## ordered Hf0.5Zr0.5O2(110) [I4_1/a], 7.1 Å thick film
WC results
calculated electronic band gap: 3.50 eV